Simulation summary

According to r²SCAN, elemental silicon (#227) (under uniaxial compression along [110], all other stress components relaxed) has a length of the most stretched Si–Si bond at 10% compressive strain of 2.342 Å, a length of the most stretched Si–Si bond at 12% compressive strain of 2.336 Å, a length of the most stretched Si–Si bond at 14% compressive strain of 2.330 Å, a length of the most stretched Si–Si bond at 15% compressive strain of 2.328 Å and a length of the most stretched Si–Si bond at 16% compressive strain of 2.326 Å.